First-principles data

Crystal	Case	Functional	Remark	Result
a-In–Ga–Zn–O with cation ratio In:Ga:Zn = 1:4:1	O atom (of those within 4 Å) whose 1s level changes most at interstitial H (charge -1)	r2SCAN	such values missed their lab check; a learned potential made the glass; some sites include a lasting rearrangement of the glass; most sites probably have a lower form	average magnitude of C_Q = e²qQ/h for ¹⁷O across 32 sites 4.48 MHz; smallest absolute ¹⁷O quadrupole coupling constant C_Q among 32 sites 1.78 MHz; ¹⁷O NMR quadrupolar coupling magnitude abs(C_Q), highest of 32 sites 6.26 MHz; ¹⁷O NQCC (C_Q) magnitude scatter (1σ, N = 32 sites) 1.19 MHz; mean magnitude of the ¹⁷O quadrupolar coupling constant C_Q over the 6 sites coordinated by 2 Ga and 1 Zn 5.14 MHz; magnitude of the ¹⁷O quadrupole coupling constant C_Q (e²qQ/h), mean of 4 sites bonded to 3 Ga 5.15 MHz
amorphous InGaZnO4 with a low mass density of 4.75 g cm⁻³	hydroxyl's O at interstitial H (charge -1; with two electrons trapped on metals)	LAK on r2SCAN geometries	such values missed their lab check; a learned potential made the glass; some sites may ionize in a larger cell; some sites aren't minima in HSE06; some sites include a lasting rearrangement of the glass; most sites are probably less stable than at charge +1	mean magnitude of the ¹⁷O quadrupolar coupling constant C_Q over the 7 sites coordinated by 1 In and 1 Zn 6.31 MHz; mean magnitude of the ¹⁷O quadrupolar coupling constant C_Q over the 4 sites coordinated by 1 In and 2 Zn 6.64 MHz
amorphous oxide of Ga and Zn in the atomic ratio 5:1	hydroxyl's O at interstitial H (charge -1; with two electrons trapped on metals)	LAK on r2SCAN geometries	such values missed their lab check; a learned potential made the glass; some sites may ionize in a larger cell; some sites aren't minima in HSE06; most sites include a lasting rearrangement of the glass	average magnitude of C_Q = e²qQ/h for ¹⁷O across 36 sites 6.39 MHz; smallest absolute ¹⁷O quadrupole coupling constant C_Q among 36 sites 3.53 MHz; ¹⁷O NMR quadrupolar coupling magnitude abs(C_Q), highest of 36 sites 7.76 MHz; ¹⁷O NQCC (C_Q) magnitude scatter (1σ, N = 36 sites) 1.09 MHz; magnitude of the ¹⁷O quadrupole coupling constant C_Q (e²qQ/h), mean of 20 sites bonded to 2 Ga 6.64 MHz; mean magnitude of the ¹⁷O quadrupolar coupling constant C_Q over the 6 sites coordinated by 2 Ga and 1 Zn 5.02 MHz
amorphous oxide of Ga and Zn in the atomic ratio 2:1	O atom (of those within 4 Å) whose 1s level changes most at an O vacancy (charge +2)	HSE06 on r2SCAN geometries	such values missed their lab check; a learned potential made the glass; some sites include a lasting rearrangement of the glass	magnitude of the ¹⁷O quadrupole coupling constant C_Q (e²qQ/h), mean of 9 sites bonded to 3 Ga 6.27 MHz; mean magnitude of the ¹⁷O quadrupolar coupling constant C_Q over the 3 sites coordinated by 3 Ga and 1 Zn 3.83 MHz; mean magnitude of the ¹⁷O quadrupolar coupling constant C_Q over the 3 sites coordinated by 1 Ga and 3 Zn 4.36 MHz
a-In–Ga–Zn–O with cation ratio In:Ga:Zn = 1:2:1	hydroxyl's O at interstitial H (charge -1; with two electrons trapped on metals)	LAK on r2SCAN geometries	such values missed their lab check; a learned potential made the glass; some sites may ionize in a larger cell; most sites include a lasting rearrangement of the glass; most sites are probably less stable than at charge +1	average magnitude of C_Q = e²qQ/h for ¹⁷O across 33 sites 5.99 MHz; smallest absolute ¹⁷O quadrupole coupling constant C_Q among 33 sites 3.64 MHz; ¹⁷O NMR quadrupolar coupling magnitude abs(C_Q), highest of 33 sites 7.87 MHz; ¹⁷O NQCC (C_Q) magnitude scatter (1σ, N = 33 sites) 1.06 MHz; magnitude of the ¹⁷O quadrupole coupling constant C_Q (e²qQ/h), mean of 4 sites bonded to 2 Ga 7.06 MHz; mean magnitude of the ¹⁷O quadrupolar coupling constant C_Q over the 5 sites coordinated by 1 Ga and 1 Zn 6.60 MHz
a-In–Ga–Zn–O with cation ratio In:Ga:Zn = 4:2:3	O atom (of those within 4 Å) whose 1s level changes most at an O vacancy (charge +2)	HSE06 on r2SCAN geometries	such values missed their lab check; a learned potential made the glass; some sites aren't minima in HSE06; some sites include a lasting rearrangement of the glass	average magnitude of C_Q = e²qQ/h for ¹⁷O across 24 sites 3.59 MHz; smallest absolute ¹⁷O quadrupole coupling constant C_Q among 24 sites 1.43 MHz; ¹⁷O NMR quadrupolar coupling magnitude abs(C_Q), highest of 24 sites 6.10 MHz; ¹⁷O NQCC (C_Q) magnitude scatter (1σ, N = 24 sites) 1.46 MHz; size of the quadrupole coupling C_Q of ¹⁷O, mean over the 5 sites where it's bonded to 2 In, 1 Ga and 1 Zn 2.32 MHz; magnitude of the ¹⁷O quadrupole coupling constant C_Q (e²qQ/h), mean of 3 sites bonded to 3 In 5.53 MHz
amorphous In-Ga oxide (In:Ga = 1:2)	O atom (of those within 4 Å) whose 1s level changes most at interstitial H (charge -1)	HSE06 on r2SCAN geometries	such values missed their lab check; a learned potential made the glass; some sites include a lasting rearrangement of the glass; most sites probably have a lower form	mean magnitude of the ¹⁷O quadrupolar coupling constant C_Q over the 4 sites coordinated by 2 In and 2 Ga 2.65 MHz; mean magnitude of the ¹⁷O quadrupolar coupling constant C_Q over the 13 sites coordinated by 1 In and 2 Ga 5.08 MHz
a-In–Ga–Zn–O with cation ratio In:Ga:Zn = 2:1:2	O atom (of those within 4 Å) whose 1s level changes most at an O vacancy (charge 0)	HSE06 on r2SCAN geometries	such values missed their lab check; a learned potential made the glass; some sites may ionize in a larger cell; some sites include a lasting rearrangement of the glass	mean magnitude of the ¹⁷O quadrupolar coupling constant C_Q over the 3 sites coordinated by 1 In and 2 Ga 4.93 MHz
amorphous In-Ga-Zn oxide (In:Ga:Zn = 1:1:4)	hydroxyl's O at interstitial H (charge -1; with two electrons trapped on metals)	r2SCAN	such values missed their lab check; a learned potential made the glass; most sites may ionize in a larger cell; some sites aren't minima in HSE06; some sites include a lasting rearrangement of the glass; most sites are probably less stable than at charge +1	average magnitude of C_Q = e²qQ/h for ¹⁷O across 26 sites 5.31 MHz; smallest absolute ¹⁷O quadrupole coupling constant C_Q among 26 sites 2.62 MHz; ¹⁷O NMR quadrupolar coupling magnitude abs(C_Q), highest of 26 sites 7.74 MHz; ¹⁷O NQCC (C_Q) magnitude scatter (1σ, N = 26 sites) 1.24 MHz; mean magnitude of the ¹⁷O quadrupolar coupling constant C_Q over the 5 sites coordinated by 1 Ga and 2 Zn 5.24 MHz; mean magnitude of the ¹⁷O quadrupolar coupling constant C_Q over the 3 sites coordinated by 1 In and 1 Zn 6.12 MHz
a-In–Ga–Zn–O with cation ratio In:Ga:Zn = 3:2:1	O atom (of those within 4 Å) whose 1s level changes most at an O vacancy (charge +2)	HSE06 on r2SCAN geometries	such values missed their lab check; a learned potential made the glass; some sites aren't minima in HSE06; some sites include a lasting rearrangement of the glass	magnitude of the ¹⁷O quadrupole coupling constant C_Q (e²qQ/h), mean of 3 sites bonded to 3 In 5.02 MHz; mean magnitude of the ¹⁷O quadrupolar coupling constant C_Q over the 4 sites coordinated by 3 In and 1 Ga 2.86 MHz; magnitude of the ¹⁷O quadrupole coupling constant C_Q (e²qQ/h), mean of 3 sites bonded to 4 In 3.31 MHz; mean magnitude of the ¹⁷O quadrupolar coupling constant C_Q over the 3 sites coordinated by 1 In and 2 Ga 6.35 MHz; size of the quadrupole coupling C_Q of ¹⁷O, mean over the 5 sites where it's bonded to 1 In, 1 Ga and 1 Zn 4.90 MHz; size of the quadrupole coupling C_Q of ¹⁷O, mean over the 3 sites where it's bonded to 1 In, 1 Ga and 2 Zn 3.48 MHz
amorphous oxide of In and Zn in the atomic ratio 1:3	hydroxyl's O at interstitial H (charge +1)	r2SCAN	such values missed their lab check; a learned potential made the glass; some sites include a lasting rearrangement of the glass	mean magnitude of the ¹⁷O quadrupolar coupling constant C_Q over the 8 sites coordinated by 1 In and 2 Zn 5.03 MHz; magnitude of the ¹⁷O quadrupole coupling constant C_Q (e²qQ/h), mean of 12 sites bonded to 3 Zn 4.61 MHz
amorphous In-Ga-Zn oxide (In:Ga:Zn = 2:1:1)	O atom (of those within 4 Å) whose 1s level changes most at an O vacancy holding one H (charge +1)	HSE06 on r2SCAN geometries	such values missed their lab check; a learned potential made the glass; some sites include a lasting rearrangement of the glass	average magnitude of C_Q = e²qQ/h for ¹⁷O across 24 sites 3.15 MHz; smallest absolute ¹⁷O quadrupole coupling constant C_Q among 24 sites 0.62 MHz; ¹⁷O NMR quadrupolar coupling magnitude abs(C_Q), highest of 24 sites 6.37 MHz; ¹⁷O NQCC (C_Q) magnitude scatter (1σ, N = 24 sites) 1.42 MHz
amorphous oxide of In and Ga in the atomic ratio 3:1	O atom (of those within 4 Å) whose 1s level changes most at interstitial H (charge -1)	LAK on r2SCAN geometries	such values missed their lab check; a learned potential made the glass; some sites may ionize in a larger cell; some sites aren't minima in HSE06; some sites include a lasting rearrangement of the glass; most sites probably have a lower form	average magnitude of C_Q = e²qQ/h for ¹⁷O across 34 sites 3.57 MHz; smallest absolute ¹⁷O quadrupole coupling constant C_Q among 34 sites 0.92 MHz; ¹⁷O NMR quadrupolar coupling magnitude abs(C_Q), highest of 34 sites 5.97 MHz; ¹⁷O NQCC (C_Q) magnitude scatter (1σ, N = 34 sites) 1.37 MHz; mean magnitude of the ¹⁷O quadrupolar coupling constant C_Q over the 8 sites coordinated by 2 In and 1 Ga 4.44 MHz; magnitude of the ¹⁷O quadrupole coupling constant C_Q (e²qQ/h), mean of 10 sites bonded to 3 In 3.80 MHz
amorphous In-Zn oxide (In:Zn = 1:5)	hydroxyl's O at interstitial H (charge -1; with two electrons trapped on metals)	HSE06 on r2SCAN geometries	such values missed their lab check; a learned potential made the glass; most sites may ionize in a larger cell; some sites include a lasting rearrangement of the glass; most sites are probably less stable than at charge +1	magnitude of the ¹⁷O quadrupole coupling constant C_Q (e²qQ/h), mean of 11 sites bonded to 3 Zn 5.13 MHz
amorphous oxide of In and Ga in the atomic ratio 2:1	O atom (of those within 4 Å) whose 1s level changes most at an O vacancy (charge +2)	HSE06 on r2SCAN geometries	such values missed their lab check; a learned potential made the glass; some sites aren't minima in HSE06; some sites include a lasting rearrangement of the glass	average magnitude of C_Q = e²qQ/h for ¹⁷O across 35 sites 4.38 MHz; smallest absolute ¹⁷O quadrupole coupling constant C_Q among 35 sites 1.74 MHz; ¹⁷O NMR quadrupolar coupling magnitude abs(C_Q), highest of 35 sites 6.36 MHz; ¹⁷O NQCC (C_Q) magnitude scatter (1σ, N = 35 sites) 1.41 MHz; mean magnitude of the ¹⁷O quadrupolar coupling constant C_Q over the 11 sites coordinated by 2 In and 1 Ga 5.06 MHz; mean magnitude of the ¹⁷O quadrupolar coupling constant C_Q over the 7 sites coordinated by 2 In and 2 Ga 2.89 MHz
a-In–Ga–Zn–O with cation ratio In:Ga:Zn = 3:1:1	O atom (of those within 4 Å) whose 1s level changes most at an O vacancy (charge +2)	HSE06 on r2SCAN geometries	such values missed their lab check; a learned potential made the glass; some sites aren't minima in HSE06; some sites include a lasting rearrangement of the glass	average magnitude of C_Q = e²qQ/h for ¹⁷O across 34 sites 3.72 MHz; smallest absolute ¹⁷O quadrupole coupling constant C_Q among 34 sites 1.26 MHz; ¹⁷O NMR quadrupolar coupling magnitude abs(C_Q), highest of 34 sites 7.18 MHz; ¹⁷O NQCC (C_Q) magnitude scatter (1σ, N = 34 sites) 1.52 MHz; size of the quadrupole coupling C_Q of ¹⁷O, mean over the 5 sites where it's bonded to 2 In, 1 Ga and 1 Zn 3.14 MHz
a-In–Ga–Zn–O with cation ratio In:Ga:Zn = 1:1:2	hydroxyl's O at interstitial H (charge +1)	HSE06 on r2SCAN geometries	such values missed their lab check; a learned potential made the glass; some sites include a lasting rearrangement of the glass	mean magnitude of the ¹⁷O quadrupolar coupling constant C_Q over the 3 sites coordinated by 1 In and 1 Ga 6.51 MHz; size of the quadrupole coupling C_Q of ¹⁷O, mean over the 3 sites where it's bonded to 1 In, 1 Ga and 1 Zn 5.36 MHz; mean magnitude of the ¹⁷O quadrupolar coupling constant C_Q over the 9 sites coordinated by 1 In and 2 Zn 4.97 MHz; magnitude of the ¹⁷O quadrupole coupling constant C_Q (e²qQ/h), mean of 3 sites bonded to 3 Zn 5.82 MHz
amorphous In-Zn oxide (In:Zn = 2:1)	O atom (of those within 4 Å) whose 1s level changes most at an O vacancy (charge +2)	r2SCAN	such values missed their lab check; a learned potential made the glass; some sites aren't minima in HSE06; some sites include a lasting rearrangement of the glass	average magnitude of C_Q = e²qQ/h for ¹⁷O across 35 sites 3.15 MHz; smallest absolute ¹⁷O quadrupole coupling constant C_Q among 35 sites 1.38 MHz; ¹⁷O NMR quadrupolar coupling magnitude abs(C_Q), highest of 35 sites 5.98 MHz; ¹⁷O NQCC (C_Q) magnitude scatter (1σ, N = 35 sites) 1.29 MHz; mean magnitude of the ¹⁷O quadrupolar coupling constant C_Q over the 4 sites coordinated by 2 In and 1 Zn 5.20 MHz; mean magnitude of the ¹⁷O quadrupolar coupling constant C_Q over the 3 sites coordinated by 2 In and 2 Zn 2.12 MHz